Calculated properties

compound  experiment  functional  diffusion Monte Carlo cohesive energy [eV atom⁻¹]
antifluorite Li2O  cohesive energy = 278.83 kcal/mol, or 4.0304 eV per atom (single crystal, atomization enthalpy at 298.15 K)  diffusion Monte Carlo on cohesion (with LDA's fixed nodes)  4.03